At the r²SCAN+rVV10 level, monoclinic ZrO2 (P21/c) (clamped to the polar phase's (001) plane at +1% biaxial strain, in its own lowest orientation) shows a mean qB(Zr) of 2.68 e and a mean qB(O) of -1.34 e.